First-principles data

AlN, Ti at the Al position (Ti_{Al}), 1 × 10^20 defects per cm^3, each with charge -1 and 2 unpaired electrons, no scattering by free carriers, mean over crystal directions by r²SCAN + T-matrix and Boltzmann transport (remark: this method missed its lab check on dopants that give free carriers; the defect's scattering is probably a little low; leaves out scattering by the defect's spin or reorientation) => lattice thermal conductivity at 300 K (free paths limited by boundaries to 20 nm) 28.6 W/(m K), lattice thermal conductivity at 300 K (free paths limited by boundaries to 100 nm) 58.3 W/(m K), lattice thermal conductivity at 300 K (free paths limited by boundaries to 1000 nm) 95.8 W/(m K)
Al₃InP₄ (space group P4̄3m, #215), Nb at the Al position (Nb_{Al}), alloy with ordered site occupancies by DD-RSH-CAM => distance from the Nb atom to its nearest neighbour, P (charge +2) 2.40 Å, displacement of the Nb atom from the lattice site (charge +2) 0.02 Å, distance from the Nb atom to its nearest neighbour, P (charge +1) 2.42 Å, displacement of the Nb atom from the lattice site (charge +1) 0.02 Å, distance from the Nb atom to its nearest neighbour, P (charge 0) 2.46 Å, displacement of the Nb atom from the lattice site (charge 0) 0.01 Å
tetragonal (P42/nmc) ZrO2 with La on 6.25% of the cation sites and compensating vacancies on 1.56% of the O sites, clamped to the polar phase's (111) plane at +2% biaxial strain, in its own lowest orientation, one quasi-random Zr30La2O63 cell by HSE06 on r²SCAN+rVV10 geometries (remark: the same calculation in r2SCAN+rVV10 missed its lab check; the tetragonal cell is distorted, and is tetragonal only on average) => energy relative to the polar Pca21 film -5.5 meV per formula unit
Al(CH3CH(CH2)CH3)(acac) adsorbed on Al-terminated NiAl(100), acac: acetylacetonate by RPBE//rev-vdW-DF2 (remark: the same calculation in rev-vdW-DF2 missed its lab check) => formation energy (against Al(s), CH4(g), H2O(g) and H2(g)) 6.44 eV